First-principles data

With DFT (PBEsol), we obtain for monoclinic ordered Zr<sub>0.5</sub>Ti<sub>0.5</sub>O<sub>2</sub> (space group No. 8) (+1.6% strain along the [010] axis, no transverse cell relaxation) an average distance from each atom to its closest neighbor of 1.917 Å, a d<sub>min</sub>(O–first shell) of 1.742 Å and a distance from oxygen to the furthest atom in its first coordination sphere of 2.295 Å.
With DFT-LDA, we obtain for VRuO4 (space group Cmmm) (on the lattice of NbRuO4) an average distance from each atom to its closest neighbor of 1.964 Å and an average distance from the V site to its 6 nearest neighbors of 1.966 Å.
Calculations on Al4PAs3 (space group Amm2) (on the lattice of Ga4PAs3) with DFT (PBE) yield an average distance from each atom to its closest neighbor of 2.441 Å and an average distance from the Al site to its 4 nearest neighbors of 2.463 Å.
Calculations on monoclinic Br<sub>2</sub>Cl<sub>3</sub>F<sub>3</sub> (space group No. 8) (-3.6% strain along the [010] axis, no transverse cell relaxation) with PBE+D3(BJ) yield an average distance from each atom to its closest neighbor of 2.053 Å, a d<sub>min</sub>(Br–first shell) of 1.916 Å and a distance from bromine to the furthest atom in its first coordination sphere of 2.207 Å.
With DFT (PBEsol), we obtain for Ca3Pb (space group Pm-3m) (+1.6% uniaxial strain along [001], other dimensions held) an average distance from each atom to its closest neighbor of 3.530 Å, a d<sub>min</sub>(Pb–first shell) of 3.530 Å and a distance from lead to the furthest atom in its first coordination sphere of 3.559 Å.
Calculations on a sheet of WSSe with DFT-LDA yield an average distance from each atom to its closest neighbor of 2.426 Å, a geometric thickness (center to center of the outermost atoms) of 3.223 Å, a lattice constant a of 3.182 Å and an average distance from the W site to its 6 nearest neighbors of 2.445 Å.
Calculations on tetragonal EuPb<sub>3</sub> (space group No. 123) (+1.8% shear, axes [110] and [001]) with DFT (PBEsol) yield an average distance from each atom to its closest neighbor of 3.402 Å, a d<sub>min</sub>(Eu–first shell) of 3.402 Å and a distance from europium to the furthest atom in its first coordination sphere of 3.446 Å.
Calculations on Nb2FePt3 (space group R-3m) (on the lattice of Hf2FePt3) with DFT (PBEsol) yield an average distance from each atom to its closest neighbor of 2.676 Å and an average distance from the Nb site to its 16 nearest neighbors of 3.055 Å.